DFT results

When a (100)-oriented surface of AgMg8Cd7Te16 (Pm) (slab: large) is calculated with BEEF-vdW, on RPBE's structures, the Cl adsorption energy (BEEF-vdW) is -0.41 eV.